When Mg3ZnS4 (Pm-3m) is calculated with PBE+D3, the atomic volume is 17.6 Å³ per atom. We ran PBE+D3(BJ) on a 2D form of coccinite (HgI2) (N = 2 layers) and found that its cleavage energy is 0.24 J/m².